rVV10 run on Zr2SSe3 in Cm, #8 (remark: doubtful: it relaxed to a cell whose proportions differ from the given one's by over 8%) finished: average volume per atom = 21.1 Å^3/atom
PET-OMat-S (machine-learned potential) run on Ti5Co2 in C2/c, #15 finished: average volume per atom = 15.4 Å^3/atom
DFT (r2SCAN) run on Zr4SnC2Se in P-6m2, #187, -2.25% equibiaxial strain in (0001), other strain components zero finished: average nearest-neighbor distance = 2.450 Å, distance from zirconium to the closest atom in its first coordination shell = 2.295 Å, longest Zr bond length in the first coordination shell = 2.302 Å
DFT (r2SCAN) run on Cd5OTe4 in I-4m2, #119, -2.4% strain applied along the [001] axis finished: CBM effective mass = 0.08 m_0
r2SCAN+rVV10 run on VNiSi3 in Cmmm, #65 finished: calculated bandgap = 0.00 eV
SevenNet-l3i5 (machine-learned potential) run on SbInO3 in Pnma finished: G_VRH = 46.01 GPa, Hill-averaged Young's modulus = 121.2 GPa, Poisson's ratio (Hill) = 0.317, aggregate compressional wave velocity V_P = 5.024 km s⁻¹, shear sound speed (polycrystalline) = 2.603 km s⁻¹, Debye characteristic temperature from elastic data = 360.6 K
DFT-PBEsol run on SiO2 in P21/c, -2.25% biaxial strain in the (100) plane, other dimensions held finished: average nearest-neighbor distance = 1.614 Å, distance from silicon to the closest atom in its first coordination shell = 1.602 Å, longest Si bond length in the first coordination shell = 1.628 Å
HSE03 run on A15 V3Co finished: average volume per atom = 12.1 Å^3/atom
TASK run on C8H6CrS4 in P-1, #2 finished: calculated min. direct gap = 2.486 eV
DFT-PBEsol run on BaTeH6 in C2, #5 finished: lowest optical phonon frequency at Γ (imaginary shown as negative) = 63.96 cm^-1
DFT-PBEsol run on Zr3TiC2Ga2 in P3m1, #156 finished: electronic density of states near the Fermi level (within about 0.2 eV) = 0.356 states/eV per atom, G_VRH = 96.84 GPa, Hill-averaged Young's modulus = 235.4 GPa, second-order elastic constant C11 = 285.1 GPa, second-order elastic constant C12 = 72.79 GPa, second-order elastic constant C13 = 72.42 GPa
DFT (r2SCAN) run on Ba2Nb5O9 in P4/mmm, #123, +0.75% (100) biaxial strain finished: electronic density of states near the Fermi level (within about 0.4 eV) = 0.178 states/eV per atom, strain energy E_s = 1.911 meV/atom, mean biaxial stress (tension positive) = 2.998 GPa